Simulation summary

Na3As (P63/mmc) (temperature: 300, carriers: electrons, doping: 19) was studied in r2SCAN, where its AMSET electron mobility along the second-best axis at 300 K equals 363 cm²/(V s), its POP share of the total electron scattering rate at 300 K (pure crystal) equals 100 %, its inverse electron lifetime due to polar phonons in the impurity-free crystal at 300 K equals 42.5 per ps, its μ<sub>e</sub> (n = 10¹⁹ cm⁻³, 300 K, AMSET) equals 471 cm²/(V s), its σ (AMSET, n<sub>e</sub> = 10¹⁹ cm⁻³, T = 300 K) equals 754 S/cm and its peak n-type thermoelectric power factor S²σ at 300 K along the most favorable axis, from AMSET equals 5.2 μW/(cm K²).
InGaN2 (P-4m2) (temperature: 300, carriers: electrons, doping: 19) was studied in r2SCAN, where its AMSET electron mobility along the second-best axis at 300 K equals 3805 cm²/(V s), its POP share of the total electron scattering rate at 300 K (pure crystal) equals 83 %, its inverse electron lifetime due to polar phonons in the impurity-free crystal at 300 K equals 4.3 per ps, its μ<sub>e</sub> (n = 10¹⁹ cm⁻³, 300 K, AMSET) equals 677 cm²/(V s), its σ (AMSET, n<sub>e</sub> = 10¹⁹ cm⁻³, T = 300 K) equals 1085 S/cm and its peak n-type thermoelectric power factor S²σ at 300 K along the most favorable axis, from AMSET equals 6.6 μW/(cm K²).